Relaxed structures from a DFT study of hexafluorobutadiene adsorbed on Si(100)-(2×1), with one F on each dimer atom

They can include metastable forms and reference structures, such as a clean host or a free molecule. Learned potentials proposed many of the starting structures, and made any amorphous part.

A slab (C4F14H16Si56), relaxed in r2SCAN+rVV10 with the first 32 atoms held:
90
Lattice="10.8715 0 0 0 10.8715 0 0 0 31" pbc="T T F"
H 0.805 0.805 5.004
H 6.24 0.804 5
H 1.912 1.912 5.004
H 7.35 1.914 5
H 3.523 3.523 5.004
H 8.957 3.522 5
H 4.63 4.63 5.004
H 10.068 4.632 5
H 0.804 6.24 5
H 6.241 6.241 5.004
H 7.348 7.348 5.004
H 1.914 7.35 5
H 3.522 8.957 5
H 8.959 8.959 5.004
H 4.632 10.068 5
H 10.066 10.066 5.004
Si 0 0 5.927
Si 5.436 0 5.927
Si 2.718 2.718 5.927
Si 8.154 2.718 5.927
Si 0 5.436 5.927
Si 5.436 5.436 5.927
Si 2.718 8.154 5.927
Si 8.154 8.154 5.927
Si 4.077 1.359 7.286
Si 9.513 1.359 7.286
Si 1.359 4.077 7.286
Si 6.795 4.077 7.286
Si 4.077 6.795 7.286
Si 9.513 6.795 7.286
Si 1.359 9.513 7.286
Si 6.795 9.513 7.286
Si 8.136 0.018 8.643
Si 5.454 2.7 8.643
Si 10.854 2.738 8.641
Si 8.174 5.418 8.641
Si 2.698 5.457 8.645
Si 0.021 8.134 8.646
Si 5.415 8.172 8.642
Si 2.736 10.85 8.642
Si 1.358 1.358 9.929
Si 4.078 4.08 9.934
Si 6.795 6.795 9.929
Si 9.515 9.513 9.935
Si 6.795 1.358 10.063
Si 9.524 4.088 10.063
Si 1.361 6.797 10.076
Si 4.063 9.499 10.066
Si 2.716 2.718 11.256
Si 5.435 5.443 11.262
Si 8.155 8.15 11.259
Si 0.006 10.87 11.263
Si 8.164 2.727 11.438
Si 5.425 10.86 11.437
Si 0.006 5.443 11.473
Si 2.711 8.149 11.484
Si 9.57 1.323 12.71
Si 4.018 1.394 12.706
Si 1.422 4.022 12.739
Si 6.759 4.133 12.708
Si 9.461 6.859 12.744
Si 6.83 9.454 12.709
Si 4.131 6.732 12.753
Si 1.293 9.566 12.755
Si 2.216 0.505 13.936
Si 0.503 2.217 13.934
Si 4.974 3.177 13.889
Si 3.274 4.875 13.918
Si 7.655 5.935 13.932
Si 5.945 7.647 13.934
Si 10.312 8.709 13.931
Si 8.614 10.409 13.892
F 2.621 0.137 15.44
F 0.108 2.61 15.437
F 5.356 2.796 15.398
F 8.037 5.544 15.439
F 2.354 7.88 15.377
F 8.226 10.793 15.399
F 3.002 5.125 15.48
F 5.589 8.04 15.45
F 10.547 8.439 15.494
F 0.595 6.044 16.277
C 2.256 7.622 16.724
C 1.359 6.716 17.1
C 3.163 8.309 17.598
F 4.608 6.505 17.907
F 2.927 9.608 17.881
C 4.247 7.743 18.128
F 1.147 6.374 18.343
F 5.073 8.358 18.93

A slab (C4F14H16Si56), relaxed in r2SCAN+rVV10 with the first 32 atoms held:
90
Lattice="10.8715 0 0 0 10.8715 0 0 0 31" pbc="T T F"
H 0.805 0.805 5.004
H 6.24 0.804 5
H 1.912 1.912 5.004
H 7.35 1.914 5
H 3.523 3.523 5.004
H 8.957 3.522 5
H 4.63 4.63 5.004
H 10.068 4.632 5
H 0.804 6.24 5
H 6.241 6.241 5.004
H 7.348 7.348 5.004
H 1.914 7.35 5
H 3.522 8.957 5
H 8.959 8.959 5.004
H 4.632 10.068 5
H 10.066 10.066 5.004
Si 0 0 5.927
Si 5.436 0 5.927
Si 2.718 2.718 5.927
Si 8.154 2.718 5.927
Si 0 5.436 5.927
Si 5.436 5.436 5.927
Si 2.718 8.154 5.927
Si 8.154 8.154 5.927
Si 4.077 1.359 7.286
Si 9.513 1.359 7.286
Si 1.359 4.077 7.286
Si 6.795 4.077 7.286
Si 4.077 6.795 7.286
Si 9.513 6.795 7.286
Si 1.359 9.513 7.286
Si 6.795 9.513 7.286
Si 8.134 0.023 8.642
Si 5.456 2.703 8.644
Si 10.848 2.738 8.642
Si 8.169 5.416 8.644
Si 2.702 5.455 8.644
Si 0.025 8.133 8.642
Si 5.417 8.17 8.644
Si 2.739 10.847 8.642
Si 1.356 1.355 9.922
Si 4.083 4.084 9.938
Si 6.789 6.79 9.938
Si 9.518 9.516 9.922
Si 6.796 1.366 10.069
Si 9.507 4.076 10.069
Si 1.366 6.796 10.07
Si 4.076 9.506 10.069
Si 2.716 2.713 11.241
Si 8.161 8.156 11.242
Si 0 0.001 11.257
Si 5.434 5.439 11.288
Si 5.437 -0.001 11.448
Si 0 5.436 11.45
Si 8.147 2.725 11.472
Si 2.726 8.146 11.475
Si 9.568 1.305 12.728
Si 4.017 1.41 12.707
Si 1.412 4.014 12.704
Si 9.46 6.854 12.711
Si 6.859 9.459 12.704
Si 1.304 9.568 12.726
Si 6.739 4.137 12.762
Si 4.133 6.74 12.775
Si 2.217 0.504 13.922
Si 0.506 2.216 13.922
Si 4.919 3.2 13.934
Si 3.199 4.91 13.939
Si 7.67 5.955 13.945
Si 5.961 7.676 13.942
Si 10.368 8.656 13.923
Si 8.655 10.367 13.922
F 2.614 0.124 15.428
F 0.129 2.611 15.429
F 5.283 2.721 15.423
F 2.707 5.246 15.429
F 8.142 5.592 15.431
F 5.619 8.175 15.427
F 10.754 8.263 15.429
F 8.257 10.748 15.427
F 5.378 5.47 16.006
F 3.725 7.182 17.283
C 5.166 5.348 17.353
F 7.124 4.088 17.799
C 4.369 6.248 17.926
C 5.8 4.235 17.994
C 5.172 3.335 18.752
F 3.88 3.337 18.972
F 4.12 6.272 19.211
F 5.779 2.365 19.383

A slab (C4F14H16Si56), relaxed in r2SCAN+rVV10 with the first 32 atoms held:
90
Lattice="10.8715 0 0 0 10.8715 0 0 0 31" pbc="T T F"
H 0.805 0.805 5.004
H 6.24 0.804 5
H 1.912 1.912 5.004
H 7.35 1.914 5
H 3.523 3.523 5.004
H 8.957 3.522 5
H 4.63 4.63 5.004
H 10.068 4.632 5
H 0.804 6.24 5
H 6.241 6.241 5.004
H 7.348 7.348 5.004
H 1.914 7.35 5
H 3.522 8.957 5
H 8.959 8.959 5.004
H 4.632 10.068 5
H 10.066 10.066 5.004
Si 0 0 5.927
Si 5.436 0 5.927
Si 2.718 2.718 5.927
Si 8.154 2.718 5.927
Si 0 5.436 5.927
Si 5.436 5.436 5.927
Si 2.718 8.154 5.927
Si 8.154 8.154 5.927
Si 4.077 1.359 7.286
Si 9.513 1.359 7.286
Si 1.359 4.077 7.286
Si 6.795 4.077 7.286
Si 4.077 6.795 7.286
Si 9.513 6.795 7.286
Si 1.359 9.513 7.286
Si 6.795 9.513 7.286
Si 2.728 -0.001 8.64
Si 8.138 0.019 8.644
Si 5.457 2.699 8.644
Si 10.86 2.736 8.642
Si 8.164 5.421 8.645
Si 2.694 5.459 8.645
Si 0.022 8.132 8.648
Si 5.424 8.154 8.634
Si 4.075 4.08 9.929
Si 9.515 9.511 9.934
Si 1.369 1.384 9.96
Si 9.519 4.082 10.048
Si 6.779 6.778 9.959
Si 4.072 9.502 10.014
Si 6.801 1.364 10.067
Si 1.355 6.787 10.082
Si 0 0.012 11.261
Si 2.741 2.754 11.299
Si 5.406 5.411 11.299
Si 8.153 8.145 11.259
Si 8.173 2.737 11.447
Si 2.725 8.18 11.431
Si 5.434 10.828 11.398
Si 10.859 5.417 11.471
Si 4.009 1.33 12.665
Si 9.569 1.315 12.73
Si 6.765 4.143 12.74
Si 4.147 6.794 12.721
Si 9.448 6.848 12.738
Si 6.86 9.472 12.707
Si 1.288 9.558 12.718
Si 1.411 4.02 12.778
Si 2.214 0.469 13.927
Si 5.499 2.576 13.95
Si 5.946 7.7 13.944
Si 10.344 8.672 13.921
Si 8.658 10.377 13.919
Si 0.506 2.189 13.957
Si 2.583 5.645 14.038
Si 7.644 5.963 13.965
F 1.39 6.722 14.247
F 6.57 1.56 14.566
F 4.717 3.164 15.203
F 2.641 0.094 15.426
F 5.556 8.168 15.424
F 0.118 2.522 15.475
F 8.024 5.567 15.469
F 10.639 8.399 15.47
F 8.35 10.665 15.463
C 3.229 5.384 15.763
F 4.54 5.63 15.994
F 1.127 4.953 16.549
C 2.439 5.088 16.809
F 4.828 3.843 17.959
C 2.772 4.929 18.199
C 3.89 4.379 18.688
F 1.856 5.369 19.076
F 4.146 4.308 19.965

A slab (C4F14H16Si56), relaxed in r2SCAN+rVV10 with the first 32 atoms held:
90
Lattice="10.8715 0 0 0 10.8715 0 0 0 31" pbc="T T F"
H 0.805 0.805 5.004
H 6.24 0.804 5
H 1.912 1.912 5.004
H 7.35 1.914 5
H 3.523 3.523 5.004
H 8.957 3.522 5
H 4.63 4.63 5.004
H 10.068 4.632 5
H 0.804 6.24 5
H 6.241 6.241 5.004
H 7.348 7.348 5.004
H 1.914 7.35 5
H 3.522 8.957 5
H 8.959 8.959 5.004
H 4.632 10.068 5
H 10.066 10.066 5.004
Si 0 0 5.927
Si 5.436 0 5.927
Si 2.718 2.718 5.927
Si 8.154 2.718 5.927
Si 0 5.436 5.927
Si 5.436 5.436 5.927
Si 2.718 8.154 5.927
Si 8.154 8.154 5.927
Si 4.077 1.359 7.286
Si 9.513 1.359 7.286
Si 1.359 4.077 7.286
Si 6.795 4.077 7.286
Si 4.077 6.795 7.286
Si 9.513 6.795 7.286
Si 1.359 9.513 7.286
Si 6.795 9.513 7.286
Si 2.731 0 8.637
Si 8.127 0.026 8.644
Si 5.458 2.695 8.647
Si 10.864 2.732 8.644
Si 8.164 5.418 8.64
Si 2.701 5.452 8.643
Si 0.018 8.134 8.642
Si 5.423 8.159 8.643
Si 4.08 4.072 9.937
Si 9.507 9.517 9.922
Si 1.379 1.378 9.962
Si 9.508 4.071 10.042
Si 6.78 6.768 9.958
Si 4.083 9.531 10.025
Si 6.793 1.365 10.085
Si 1.359 6.786 10.063
Si 10.868 0.006 11.248
Si 8.148 8.15 11.246
Si 2.747 2.746 11.313
Si 5.42 5.393 11.309
Si 10.856 5.414 11.438
Si 2.727 8.186 11.399
Si 8.169 2.735 11.46
Si 5.419 10.862 11.454
Si 9.565 1.294 12.724
Si 1.375 4.004 12.748
Si 4.147 6.809 12.68
Si 9.461 6.849 12.699
Si 1.284 9.54 12.688
Si 6.859 9.463 12.714
Si 3.997 1.381 12.762
Si 6.76 4.123 12.78
Si 2.186 0.43 13.93
Si 7.674 5.969 13.932
Si 5.95 7.674 13.929
Si 10.359 8.649 13.91
Si 8.673 10.348 13.915
Si 0.487 2.173 13.958
Si 2.618 5.593 13.955
Si 5.591 2.523 14.078
F 6.713 1.355 14.18
F 1.532 6.639 14.491
F 3.326 5.054 15.275
F 8.133 5.676 15.442
F 5.543 8.041 15.436
F 2.581 10.8 15.402
F 0.101 2.565 15.462
F 10.661 8.361 15.455
F 8.381 10.628 15.463
F 3.017 2.498 15.905
C 5.318 2.955 15.871
F 7.655 2.861 16.314
C 4.149 2.803 16.5
C 6.47 3.448 16.602
C 6.499 4.463 17.467
F 3.934 2.987 17.771
F 5.448 5.188 17.773
F 7.573 4.857 18.098
